Simulation summary

PBEsol+DMFT at 600 K, paramagnetic run on Mn3O4 (Pbcm), double counting: following, kelvin: 600 finished: gap of the paramagnet by DMFT = 2.1 eV, paramagnet's largest lasting local moment along one axis by DMFT = 4.8 μB, largest instantaneous local moment along one axis by DMFT = 4.86 μB
PBEsol+DMFT at 600 K, paramagnetic run on rubidium manganese chloride Rb2MnCl5 (Cmcm, No. 63), double counting: following, kelvin: 600 finished: gap of the paramagnet by DMFT = 1.5 eV, paramagnet's largest lasting local moment along one axis by DMFT = 4.0 μB, largest instantaneous local moment along one axis by DMFT = 4.12 μB